Simulation summary

Compound & Space group & Method & Remark & Formation energy [eV per atom] \\
\hline
SrLaIr & #156 & LDA+SOC & doubtful: it includes the strain energy of another functional's geometry & -0.30 \\
Ti4WCo3 & P4/mmm & HSE06 & - & -0.06 \\